When MoP (space group P-6m2) is calculated with PET-MAD-S 1.6 (machine-learned potential), the formation energy is -0.7 eV per atom. When PtRh2MgB (space group P4/mmm) is calculated with SCAN, the formation energy is -0.6 eV per atom. When SnHf2S2Se4 (space group P3m1) is calculated with rVV10, the hole mass (harmonic mean over directions) is 0.278 m_e, the shear modulus (Hill average) is 21.38 GPa, the Young's modulus (Hill average) is 53.59 GPa, the elastic constant C11 is 114.0 GPa and the elastic constant C12 is 26.91 GPa. When ZrHfNaN3 (space group C2/m) is calculated with r²SCAN, the mean distance from Hf to its 6 nearest neighbours is 2.233 Å and the mean distance from Zr to its 6 nearest neighbours is 2.246 Å. We ran PBEsol on AlScCu2Se4 (space group I-42m) and found that its lowest optical phonon at the zone centre (negative if imaginary) is 45.84 cm⁻¹. When TlSiS3 (space group P-31m) is calculated with rVV10, the shear modulus (Hill average) is 13.64 GPa, the Young's modulus (Hill average) is 35.78 GPa, the elastic constant C11 is 83.89 GPa, the elastic constant C12 is 31.59 GPa, the elastic constant C13 is 11.17 GPa and the elastic constant C33 is 38.77 GPa. We ran PBEsol on Mg2Zn5S7 (space group R3m) and found that its formation energy is -1.0 eV per atom. When SiSTe (space group R-3m) (+1.5% biaxial strain in the (0001) plane, other dimensions held) is calculated with r2SCAN+D3(BJ), the mean distance to the nearest neighbour is 2.491 Å, the shortest distance from Si to its first shell of neighbours is 2.404 Å and the longest distance from Si to its first shell of neighbours is 2.404 Å.